DFT results

compound & system & functional & remark & log10 of the forward rate constant in s⁻¹ (200 °C, per site at unit coverages) & log10 of the forward rate constant in s⁻¹ (300 °C, per site at unit coverages) & log10 of the forward rate constant in s⁻¹ (400 °C, per site at unit coverages) \\
\hline
reaction hfac* + HI* → Hhfac* + I* on Rh(111) & Hhfac: hexafluoroacetylacetone (enol), hfac: hexafluoroacetylacetonate & harmonic transition-state theory on rev-vdW-DF2 & this method missed its lab check on barriers; a lower minimum lies just before the saddle & 13.0 & 12.8 & 12.6 \\